Computed values

Q: What does r²SCAN give for NaHgPS4 in I-4?
A: The lattice parameter a is 6.407 angstrom, the cell parameter along the c axis is 9.151 angstrom, the mass per unit volume is 3.384 g/cm³ and the mean nearest-neighbour (NN) spacing is 2.222 angstrom.

Q: What does r²SCAN give for VPd7 in I4/mmm (-1% uniaxial strain along [110])?
A: The lattice parameter a is 3.886 angstrom, the cell parameter along the c axis is 15.42 angstrom, the mass per unit volume is 11.35 g/cm³, the mean nearest-neighbour (NN) spacing is 2.687 angstrom, the min. V–1NN distance is 2.672 angstrom and the maximum distance from V to its first-shell neighbors is 2.762 angstrom.

Task: estimate the HSE result for ordered MgPb2S2.5Se0.5 in Pmm2.
Answer: lattice parameter a 3.995 angstrom, lattice parameter b 5.869 angstrom, cell parameter along the c axis 12.39 angstrom, mass per unit volume 6.384 g/cm³ and mean nearest-neighbour (NN) spacing 2.752 angstrom

Task: estimate the r²SCAN result for In4N2PSb in P3m1 (biaxially strained by -1% in the (0001) plane).
Answer: lattice parameter a 3.885 angstrom, mass per unit volume 6.084 g/cm³, mean nearest-neighbour (NN) spacing 2.337 angstrom, min. In–1NN distance 2.174 angstrom and out-of-plane strain ε⊥ for the (0001) orientation 0.986 %

Q: What does r²SCAN give for AlHf2Ge2 in C2/m?
A: The lattice parameter a is 7.060 angstrom, the lattice parameter b is 7.788 angstrom, the cell parameter along the c axis is 3.826 angstrom, the mass per unit volume is 9.953 g/cm³, the mean nearest-neighbour (NN) spacing is 2.654 angstrom and the average bond length from Ge to its 9 closest atoms is 2.732 angstrom.

Q: What does r²SCAN give for AgAlTe2 in Pmn21 (-1.6% biaxial strain in the (100) plane)?
A: The lattice parameter a is 4.500 angstrom, the lattice parameter b is 8.777 angstrom, the cell parameter along the c axis is 6.188 angstrom, the mass per unit volume is 5.300 g/cm³, the mean nearest-neighbour (NN) spacing is 2.599 angstrom and the min. Al–1NN distance is 2.508 angstrom.

Q: What does r²SCAN give for ordered Hf2Ge0.5Si0.5 in I422?
A: The lattice parameter a is 6.576 angstrom, the cell parameter along the c axis is 5.234 angstrom, the mass per unit volume is 11.95 g/cm³ and the mean nearest-neighbour (NN) spacing is 2.744 angstrom.

Task: estimate the r²SCAN result for ordered Mg0.75Zn0.25S in P-43m.
Answer: lattice parameter a 5.595 angstrom, mass per unit volume 2.528 g/cm³, mean nearest-neighbour (NN) spacing 2.392 angstrom and average bond length from Mg to its 4 closest atoms 2.444 angstrom

Task: estimate the r²SCAN result for Ni6Ru3WMo2 in C2/m.
Answer: lattice parameter a 9.137 angstrom, lattice parameter b 5.136 angstrom, cell parameter along the c axis 6.372 angstrom, mass per unit volume 11.46 g/cm³, mean nearest-neighbour (NN) spacing 2.561 angstrom and β (conventional cell) 92.21 °

Q: What does r²SCAN give for SnSi6C in Pm?
A: The lattice parameter a is 6.127 angstrom, the lattice parameter b is 3.675 angstrom, the cell parameter along the c axis is 6.602 angstrom, the mass per unit volume is 3.342 g/cm³, the mean nearest-neighbour (NN) spacing is 2.165 angstrom and the β (conventional cell) is 90.06 °.

Q: What does HSE give for Zn2HgCd3Te6 in P3m1?
A: The lattice parameter a is 4.539 angstrom, the cell parameter along the c axis is 22.33 angstrom, the mass per unit volume is 5.977 g/cm³ and the mean nearest-neighbour (NN) spacing is 2.751 angstrom.

Q: What does r²SCAN give for ordered BaI0.5Br1.5 in P-4m2?
A: The lattice parameter a is 5.577 angstrom, the cell parameter along the c axis is 7.894 angstrom, the mass per unit volume is 4.338 g/cm³ and the mean nearest-neighbour (NN) spacing is 3.400 angstrom.